Computed values

According to LDA, orthorhombic MnRhSi (Pnma, no. 62) has a DOS within ~0.4 eV of EF of 0.691 states/eV per atom, a DOS spin polarization near EF of -22.67 % and a largest local spin magnetic moment μ_spin of 2.932 μ_B. According to r²SCAN, Ag substituting for Cu in Cu2NiZnTe4 (I-42m) (1 in 8) has a DOS within ~0.4 eV of EF of 0.684 states/eV per atom. According to HSE06, a substitutional hafnium impurity at the gold site (HfAu) in cubic Au3Cu (Pm-3m, no. 221) (doped with 8.33% hafnium) has a DOS within ~0.4 eV of EF of 0.313 states/eV per atom. At the AM05 level, Zr substituting for Th in Th2Al2C3 (Pnnm) (1 in 8) shows a DOS within ~0.4 eV of EF of 0.175 states/eV per atom. At the vdW-DF2 level, antiperovskite La3InO shows a DOS within ~0.4 eV of EF of 0.757 states/eV per atom. At the MS1 level, a substitutional cadmium impurity at the gallium site (CdGa) (next to 1 Ga, 5 Hf and 3 Zn) in monoclinic Hf3ZnGa3 (C2/m, no. 12) (substituted fraction x = 1/18) shows a DOS within ~0.4 eV of EF of 0.501 states/eV per atom. According to SCAN+rVV10, trigonal Hf6VSb2 (P31m, no. 157) has a DOS within ~0.4 eV of EF of 0.754 states/eV per atom. According to r²SCAN, a neutral interstitial carbon atom (C_i) in monoclinic Co5Ag3 (P2/m, no. 10) (32-atom simulation cell) has a DOS within ~0.4 eV of EF of 0.695 states/eV per atom, a DOS spin polarization near EF of -59.68 %, a total magnetic moment per cell of 35.37 μ_B and a largest local spin magnetic moment μ_spin of 1.981 μ_B. According to GGA-PBEsol, a substitutional silver impurity at the palladium site (AgPd) in L12 FePd3 (substituted fraction x = 1/24) has a DOS within ~0.4 eV of EF of 1.038 states/eV per atom, a DOS spin polarization near EF of -53.91 %, a total magnetic moment per cell of 33.19 μ_B and a largest local spin magnetic moment μ_spin of 3.299 μ_B. According to GGA-PBEsol, the neutral iridium vacancy (VIr) (14-fold site) in rhombohedral Mg2Ta2Ir3 (R-3m, no. 166) (28-atom simulation cell) has a DOS within ~0.4 eV of EF of 0.453 states/eV per atom. According to LDA, a substitutional palladium impurity at the cobalt site (PdCo) in tetragonal Ir2CoPt (P4mm, no. 99) (substituted fraction x = 1/8) has a DOS within ~0.4 eV of EF of 1.220 states/eV per atom, a DOS spin polarization near EF of -11.59 %, a total magnetic moment per cell of 9.939 μ_B and a largest local spin magnetic moment μ_spin of 1.348 μ_B. At the GGA-PBEsol level, the neutral vanadium vacancy (Vac_V) (site 4 of 7) in orthorhombic V13Pd3 (Amm2, no. 38) (32-atom simulation cell) shows a DOS within ~0.4 eV of EF of 1.095 states/eV per atom. According to r²SCAN, monoclinic Sc6Mn3Al2GaC3 (C2/m, no. 12) has a DOS within ~0.4 eV of EF of 0.365 states/eV per atom and a mixing energy relative to Sc2MnGaC and Sc2MnAlC in the P4/mmm structure of -0.761 meV/atom. According to r²SCAN, a substitutional manganese impurity at the iron site (MnFe) in monoclinic FeCo2AlC (P2/m, no. 10) (substituted fraction x = 1/6) has a DOS within ~0.4 eV of EF of 0.599 states/eV per atom, a DOS spin polarization near EF of -30.77 %, a total magnetic moment per cell of 23.77 μ_B and a largest local spin magnetic moment μ_spin of 2.309 μ_B. At the GGA-PBEsol level, the neutral cobalt vacancy (VCo) (next to 1 Co and 7 Sn) in rhombohedral Co3Sn4 (R-3m, no. 166) (28-atom simulation cell) shows a DOS within ~0.4 eV of EF of 0.828 states/eV per atom, a DOS spin polarization near EF of -17.09 %, a total magnetic moment per cell of 2.594 μ_B and a largest local spin magnetic moment μ_spin of 0.626 μ_B. According to r²SCAN+rVV10, a substitutional aluminum impurity at the nickel site (AlNi) in rhombohedral HfCoNiSi3 (R3m, no. 160) (substituted fraction x = 1/4) has a DOS within ~0.4 eV of EF of 0.382 states/eV per atom. At the HLE17 level, a neutral sulfur antisite on the aluminum site (SAl) in rhombohedral AlSnS2 (R-3m, no. 166) (28-atom simulation cell) shows a DOS within ~0.4 eV of EF of 0.148 states/eV per atom. At the GGA-PBEsol level, the neutral platinum vacancy (VPt) in tetragonal CaPt4P2 (P42/mnm, no. 136) (28-atom simulation cell) shows a DOS within ~0.4 eV of EF of 0.455 states/eV per atom. At the r²SCAN level, the neutral titanium vacancy (VTi) (site 1 of 3) in trigonal Ti2Se3 (P-31c, no. 163) (40-atom simulation cell) shows a DOS within ~0.4 eV of EF of 0.558 states/eV per atom. According to SG4, a substitutional magnesium impurity at the silver site (MgAg) in tetragonal Ca2Pd3AgAs4 (P-4m2, no. 115) (substituted fraction x = 1/4) has a DOS within ~0.4 eV of EF of 0.348 states/eV per atom. According to HSE06+D3(BJ), monoclinic TaPdNiTe3 (P21/m, no. 11) has a DOS within ~0.4 eV of EF of 0.295 states/eV per atom. According to r²SCAN+SOC, trigonal Y3SeS2 (P-3m1, no. 164) has a DOS within ~0.4 eV of EF of 0.468 states/eV per atom. According to GGA-PBEsol, a substitutional carbon impurity at the nitrogen site (CN) in tetragonal LaN2 (I4/mmm, no. 139) (doped with 6.25% carbon) has a DOS within ~0.4 eV of EF of 0.553 states/eV per atom. According to r²SCAN+SOC, the neutral calcium vacancy (VCa) in cubic CaCu4In (F-43m, no. 216) (24-atom simulation cell) has a DOS within ~0.4 eV of EF of 0.463 states/eV per atom.